Calculated properties

* C14 Laves phase CaLi2 [P63/mmc], (10-10) surface, 5.3 Å film: DFT-PBEsol work function Φ 2.86 eV
* (100) B31 NiSi surface, 10.3 Å thick film: DFT-PBEsol work function Φ 4.71 eV; vs experimental value: NiSi (Pnma): work function = 4.82 eV